[PET-OMat-S (machine-learned potential)] orthorhombic TiZrHfN3(010) in #44, 9.0 Å thick film: surface energy = 1.12 J/m^2
[GGA-PBEsol] tetragonal Pb3S2Se(110) in #139, 6.0 Å thick film: surface energy = 0.18 J/m^2
[DFT-LDA] NaBiF4 in R-3m, (11-20) surface, 4.0 Å film: surface energy = 0.34 J/m^2
[SCAN] orthorhombic magnesium germanium diarsenide(010) in #33, 8.4 Å thick film (remark: doubtful: it includes the strain energy of another functional's geometry): surface energy = 0.58 J/m^2